a calculation of effective masses (r2SCAN on HSE06's structure, without spin-orbit coupling) predicts that TlCdBO₃ [P2₁3] has an energy separation between the VBM and the opposite-spin valence band edge of 0.00 eV.

a calculation of effective masses (r2SCAN on HSE06's structure, without spin-orbit coupling) predicts that Na5AgSb2S6 [Pm] has an energy separation between the VBM and the opposite-spin valence band edge of 0.00 eV and an averaged effective mass of the heavier carrier type (electron or hole) of 1.21 m_e.

a calculation of effective masses (r2SCAN on HSE06's structure, without spin-orbit coupling) predicts that Sr₂BiSbO₆ [P2₁/c] has an energy separation between the VBM and the opposite-spin valence band edge of 0.00 eV.

a calculation of effective masses (r2SCAN on HSE06's structure, without spin-orbit coupling) predicts that CuGe₂P₃ [Cc] has an energy separation between the VBM and the opposite-spin valence band edge of 0.00 eV and a direction-averaged effective mass of electrons or holes, whichever is heavier (r2SCAN) of 0.26 m_e.